PET-OMAD-S (machine-learned potential) run on In2Al3N3P2 (R3m), +1.5% uniaxial strain along [0001] finished: cell volume per atom = 15.9 Å^3/atom
DFT-PBEsol run on K2Mg2SbBi (P4mm, tetragonal) finished: elastic modulus C13 = 13.44 GPa, elastic modulus C33 = 35.79 GPa, elastic modulus C44 = 10.73 GPa, polycrystalline Poisson's ratio ν (Hill average) = 0.242, v_L (polycrystal) = 3.282 km/s, polycrystalline shear wave velocity = 1.913 km/s